First-principles data

With r²SCAN, we obtain for an O atom (bonded to 4 Zn; 3.07 Å from the defect) at interstitial H (charge -1; as H on metal; nearest metals Zn at 1.6 Å, Zn at 2.0 Å, In at 2.7 Å, Ga at 2.8 Å and Zn at 3.1 Å) in amorphous InGaZnO4 (cooled at 270 K/ps) (remark: not checked against measurements; a learned potential made the glass; usually not the lowest form at this charge; includes a lasting rearrangement of the glass; without the cell's charged background, about 0.2 eV higher per unit of positive charge; with the core hole its sign may differ) an initial-state O 1s core-level shift (CLS) from the mean O binding energy in the defect-free film of -0.16 eV and an initial-state oxygen 1s core-electron binding energy minus that of the same atom without the defect of 0.12 eV.